Simulation summary

* a 6-atom Mn cluster on monolayer WS2, unreacted with the surface: HSE06+D3(BJ)//r2SCAN+rVV10 (remark: the same calculation in r2SCAN+rVV10 missed its lab check; the program warned about an electronic state; the flat form isn't level) energy of the heaped or upright form less the flat-lying form 0.07 eV
* supported Ni_3 cluster on a single layer of MoS2, adsorption only, no surface reaction: PBEsol (remark: the same calculation in r2SCAN+rVV10 missed its lab check) energy of the heaped or upright form less the flat-lying form 1.67 eV
* 4-atom bismuth cluster on oxygen-covered Ru(0001) (1/4 monolayer, hcp hollows, 2×2), adsorption only, no surface reaction: PBEsol (remark: the same calculation in r2SCAN+rVV10 missed its lab check; a larger cell may hold a lower, longer shape) energy of the heaped or upright form less the flat-lying form 1.89 eV
* cluster of 6 W atoms on the bare TiC(100) surface, adsorption only, no surface reaction: PBEsol (remark: the same calculation in r2SCAN+rVV10 missed its lab check) energy of the heaped or upright form less the flat-lying form 1.17 eV
* cluster of 5 Pt atoms on the bare AlN(10-10) surface, adsorption only, no surface reaction: PBEsol (remark: the same calculation in r2SCAN+rVV10 missed its lab check; a larger cell may hold a lower, longer shape) energy of the heaped or upright form less the flat-lying form 0.18 eV
* a 4-atom Mo cluster on monolayer WSe2, unreacted with the surface: r2SCAN+rVV10 (remark: this method missed its lab check; rests on an intact structure that is metastable against reacting with the surface) energy of the heaped or upright form less the flat-lying form -0.32 eV
* Nb_4 adsorbed on a 2D h-BN monolayer, adsorption only, no surface reaction: HSE06+D3(BJ)//r2SCAN+rVV10 (remark: the same calculation in r2SCAN+rVV10 missed its lab check) energy of the heaped or upright form less the flat-lying form 0.49 eV
* a 3-atom In cluster on α-cristobalite SiO2(101) with 4.9 single silanols per nm², unreacted with the surface: rev-vdW-DF2 (remark: the same calculation in r2SCAN+rVV10 missed its lab check; may include a change of the surface itself) energy of the heaped or upright form less the flat-lying form 0.09 eV
* supported Mo_6 cluster on a single layer of MoSe2, adsorption only, no surface reaction: r2SCAN+rVV10 (remark: this method missed its lab check; rests on an intact structure that is metastable against reacting with the surface) energy of the heaped or upright form less the flat-lying form -2.12 eV
* adsorbed ruthenium cluster of 3 atoms on clean α-Al2O3(0001), adsorption only, no surface reaction: rev-vdW-DF2 (remark: the same calculation in r2SCAN+rVV10 missed its lab check; the flat form isn't level) energy of the heaped or upright form less the flat-lying form 0.23 eV
* W(110)-supported In3 cluster, adsorption only, no surface reaction: PBEsol (remark: the same calculation in r2SCAN+rVV10 missed its lab check) energy of the heaped or upright form less the flat-lying form 1.34 eV
* a 4-atom Co cluster on Cu(100), unreacted with the surface: RPBE (remark: the same calculation in r2SCAN+rVV10 missed its lab check) energy of the heaped or upright form less the flat-lying form 0.81 eV
* Pt_3 adsorbed on pristine β-Si3N4(0001), adsorption only, no surface reaction: r2SCAN+rVV10 (remark: this method missed its lab check; a much lower form may have been missed; the surface is metastable, as it has a lower form) energy of the heaped or upright form less the flat-lying form 3.61 eV
* Ru_6 on clean W-terminated WC(0001), adsorption only, no surface reaction: r2SCAN+rVV10 (remark: this method missed its lab check) energy of the heaped or upright form less the flat-lying form 2.99 eV
* cluster of 3 Mo atoms on the bare RuO2(110) surface, adsorption only, no surface reaction: PBEsol (remark: the same calculation in r2SCAN+rVV10 missed its lab check; rests on an intact structure that is metastable against reacting with the surface; the slab's magnetism may be an artefact) energy of the heaped or upright form less the flat-lying form 1.90 eV
* Bi4 cluster on H-terminated Si(111) (one H per top Si atom), adsorption only, no surface reaction: r2SCAN+rVV10 (remark: this method missed its lab check; the flat form isn't level) energy of the heaped or upright form less the flat-lying form -1.48 eV
* cluster of 5 Ti atoms on the bare MgO(100) surface, adsorption only, no surface reaction: PBEsol (remark: the same calculation in r2SCAN+rVV10 missed its lab check) energy of the heaped or upright form less the flat-lying form -1.32 eV
* 2-atom magnesium nucleus on the graphene surface, adsorption only, no surface reaction: r2SCAN+rVV10 (remark: this method missed its lab check) energy of the heaped or upright form less the flat-lying form 0.04 eV
* cluster of 6 Ru atoms on the bare RuAl(110) surface, adsorption only, no surface reaction: PBEsol (remark: the same calculation in r2SCAN+rVV10 missed its lab check; a larger cell may hold a lower, longer shape) energy of the heaped or upright form less the flat-lying form 0.87 eV
* cluster of 5 Fe atoms on the bare TiN(100) surface, adsorption only, no surface reaction: r2SCAN+rVV10 (remark: this method missed its lab check; its magnetic state differs between methods) energy of the heaped or upright form less the flat-lying form -0.57 eV
* a 4-atom Ti cluster on Ti(0001), unreacted with the surface: PBEsol (remark: the same calculation in r2SCAN+rVV10 missed its lab check; the program warned about an electronic state; the slab's magnetism may be an artefact) energy of the heaped or upright form less the flat-lying form 2.31 eV
* cluster of 6 Al atoms on the bare GaAs(110) surface, adsorption only, no surface reaction: rev-vdW-DF2 (remark: the same calculation in r2SCAN+rVV10 missed its lab check; the flat form isn't level) energy of the heaped or upright form less the flat-lying form 0.52 eV
* Pt_5/c-TaN(100) (clean surface, distorted cubic substrate), adsorption only, no surface reaction: PBEsol (remark: the same calculation in r2SCAN+rVV10 missed its lab check; a soft, vacancy-free slab, unlike the real crystal) energy of the heaped or upright form less the flat-lying form 1.08 eV
* a 6-atom Ir cluster on Pt(111), unreacted with the surface: RPBE (remark: the same calculation in r2SCAN+rVV10 missed its lab check; the program warned about an electronic state) energy of the heaped or upright form less the flat-lying form 0.61 eV